Computed values

formula; symmetry; system; method; remark; result; lab value
Ta2Nb3Au; Cmmm; -; HSE06; -; formation energy 0.0 eV per atom; -
HfTi2Se; Cmcm; -; r²SCAN; -; cell volume per atom 17 A^3/atom; -
K4Ag3AuC8; Fmmm; -; LDA; doubtful: it includes the strain energy of another functional's geometry; mixing energy relative to KAgC2 and KAuC2 in the P42/mmc structure -1.745 meV atom⁻¹; -
Sr3Fe2SnO9; P-3m1; -; PBEsol; -; cell volume per atom 12 A^3/atom; -
Ca3Pt2Ga9; C2/m; neutral Ca vacancy (12-fold site), 28-atom cell; r²SCAN; -; near-Fermi-level density of states (DOS, window half-width ≈ 0.4 eV) 0.301 states/eV per atom; -
CaZrO3; R-3; -; LDA; doubtful: it includes the strain energy of another functional's geometry; formation energy -3.7 eV per atom; CaZrO3 (Pnma): formation enthalpy -1765.2 kJ/mol (298 K)
Y6In2C; Fm-3m; P on the C site (P_C), 1 in 4; r²SCAN; -; "cell length a 9.884 Å; average distance from the impurity site to the 6 nearest atoms 2.583 Å; relative change in mean atomic volume 2.275 %"; -
Cu2Ag4Au2Al; Cm; -; PET-OMat-S (machine-learned potential); -; "vt (polycrystal) 1.427 km/s; θD from elastic constants 190.1 K"; -
NbCoAl; I4mm; Hf on the Nb site (Hf_Nb), 1 in 9; HSE06; -; "near-Fermi-level density of states (DOS, window half-width ≈ 0.4 eV) 0.333 states/eV per atom; spin polarization around the Fermi energy -8.23 %; net magnetic moment of the simulation cell (spin only) 15.28 μB; maximum site-projected spin moment 1.810 μB"; -
Sc2AsTe(11-20); P63/mmc; 5.9 Å film; PBEsol; -; surface energy per unit area 1.2 J/m2; -
MnFe9Co2; P4/mmm; neutral Mn-on-Fe antisite defect (Mn_Fe) (site 4 of 4), 24-atom cell; r²SCAN; -; "near-Fermi-level density of states (DOS, window half-width ≈ 0.4 eV) 0.674 states/eV per atom; spin polarization around the Fermi energy -54.05 %; net magnetic moment of the simulation cell (spin only) 62.69 μB; maximum site-projected spin moment 3.413 μB"; -
MnCoGa(110); I4mm; 10.4 Å film; PBEsol; -; magnetic moment 1.4 μB per atom; -